Computed values

formula & symmetry & system & theory & remark & result & experimental value \\
\hline
Al$_2$O$_5$Si & #63 & - & PET-MAD-S 1.6+D3(BJ) (machine-learned potential) & - & bulk modulus 230 GPa & Al2O5Si (sillimanite, Pnma): bulk modulus 175.1 GPa (single crystal, Voigt average from single-crystal constants, Brillouin scattering) \\
zincblende AsGa & #216 & biaxial ε$_∥$ = -1.2%, (110) plane & DFT-PBE & - & computed band gap 0.23 eV & unstrained AsGa (cubic, F-43m): band gap 1.42 eV (direct) \\
corundum-type Cr$_2$O$_3$ & - & - & DFT-PBEsol & doubtful & hole mass (harmonic mean over directions) 2.477 m_e & - \\
Na2AgBi3S6 & C2/m & -1% biaxial strain in the (001) plane & PET-MAD-S 1.6 (machine-learned potential) & - & volume 23.2 Å³/atom & - \\
Nb$_3$Si$_3$W$_2$ & #193 & - & MACE-MPA-0 (machine-learned potential) & - & shear modulus (Hill average) 89.04 GPa; Young's modulus (Hill average) 236.6 GPa; elastic constant C11 388.8 GPa; elastic constant C12 187.4 GPa; elastic constant C13 120.6 GPa; elastic constant C33 436.7 GPa & - \\
ordered Ga$_{0.25}$Al$_{0.75}$N & #6 & under uniaxial strain of +1.2% in the [100] direction & DFT-PBEsol & - & volume 10.8 Å³/atom & - \\
ordered In$_{0.5}$Al$_{0.5}$Sb & #122 & biaxial ε$_∥$ = +2%, (001) plane & PET-MAD-S 1.6+D3(BJ) (machine-learned potential) & - & energy relative to the unstrained cell 4.742 meV/atom; mean in-plane stress, positive in tension 1.192 GPa & - \\
InGaPAs & Cm & - & SevenNet-l3i5 (machine-learned potential) & - & volume 25.0 Å³/atom & - \\
CoFeGa$_2$ & #123 & under uniaxial strain of -1.2% in the [110] direction & MACE-MPA-0 (machine-learned potential) & - & volume 12.1 Å³/atom & - \\
ordered Si$_{0.5}$Ge$_{0.5}$ & #164 & biaxial ε$_∥$ = +3%, (0001) plane & LAK & - & energy relative to the unstrained cell 24.83 meV/atom; mean in-plane stress, positive in tension 5.647 GPa & - \\
GaSe & - & sheet, +1% biaxial strain in its plane & DFT-PBEsol & - & energy relative to the unstrained cell 1.467 meV/atom; mean in-plane stress, positive in tension 0.900 N/m & - \\
GePb$_4$SeTe$_4$ & #160 & biaxial ε$_∥$ = -1.6%, (0001) plane & GFN1-xTB (tight binding) & - & energy relative to the unstrained cell 3.364 meV/atom; mean in-plane stress, positive in tension -1.145 GPa & - \\
FeMnPdPt & #65 & biaxial ε$_∥$ = +1%, (001) plane & DFT-PBEsol & - & density of states within about 0.2 eV of the Fermi level 0.979 states/eV per atom; spin polarisation near the Fermi level -47.00 %; largest spin moment on one atom 3.536 μB; energy relative to the unstrained cell 3.050 meV/atom; mean in-plane stress, positive in tension 3.601 GPa & - \\
B$_6$Ni$_{20}$Sn$_3$ & #225 & +3% strain along the [111] axis, no transverse cell relaxation & DFT-PBEsol & doubtful & energy relative to the unstrained cell 9.101 meV/atom; uniaxial stress, positive in tension 9.213 GPa & - \\
BiO$_3$Sc & #62 & - & DFT-PBEsol & - & density 7.749 g/cm³; mean distance to the nearest neighbour 2.140 Å; lattice constant a 5.842 Å; lattice constant b 8.001 Å; lattice constant c 5.537 Å; shortest distance from Bi to another atom 2.246 Å & - \\
Cd$_3$Se$_2$Te & #36 & biaxial ε$_∥$ = -1%, (010) plane & bond-order (force field) & - & energy relative to the unstrained cell 1.467 meV/atom; mean in-plane stress, positive in tension -0.760 GPa & - \\